Computed values

Compound & Space group & System & Functional & Remark & Ionization energy [eV] \\
\hline
Sc₂F₃Br₃ & - & bromine-site selenium (SeBr) in a sheet, 1 out of 12 & PBE & doubtful & 5.86 \\
tetragonal InGaN₂ (110) & No. 122 & t_film = 6.8 Å & PBE0@PBE & - & 6.59 \\